Computed values

Calculations on BeCdPo2 (space group Pmn21) with GGA-PBEsol yield an elastic Debye temperature of 168.2 K. With HSE, we obtain for Mg2SnGeN4 (space group I-4) an elastic Debye temperature of 568.9 K. With HSE, we obtain for In3Se2S2 (space group C2/m) an elastic Debye temperature of 258.8 K. Calculations on Sc4PAsBi2 (space group P2/m) with GGA-PBEsol yield an elastic Debye temperature of 272.2 K. Calculations on RbInBr3 (space group Imm2) with GGA-PBEsol yield an elastic Debye temperature of 87.20 K. With HSE, we obtain for ScCdGa (space group P-6m2) an elastic Debye temperature of 339.4 K. With PET-OMAD-S (machine-learned potential), we obtain for ZnGa2Se3Te (space group P1) an elastic Debye temperature of 241.3 K. With GGA-PBEsol, we obtain for CuAgGeS2Te (space group Cm) an elastic Debye temperature of 243.5 K. Calculations on Sc2AgAl (space group P4/mmm) with GGA-PBEsol yield an elastic Debye temperature of 346.2 K. Calculations on HgAsAlSeTe3 (space group P1) with HSEsol yield an elastic Debye temperature of 142.4 K. Calculations on Ti2PtAu (space group P4/mmm) with GGA-PBEsol yield an elastic Debye temperature of 320.7 K. Calculations on ZnHgSeTe (space group Cm) with GGA-PBEsol yield an elastic Debye temperature of 173.0 K. With GAM, we obtain for CdAlPSe (space group R3m) an elastic Debye temperature of 306.3 K. Calculations on Au3Cu2Ag (space group C2/m) with EAM (force field) yield an elastic Debye temperature of 213.7 K. With r²SCAN, we obtain for Cd4Zn2S3Se3 (space group P3m1) an elastic Debye temperature of 220.7 K. With HSE, we obtain for VZn2Al (space group P4/mmm) an elastic Debye temperature of 510.6 K.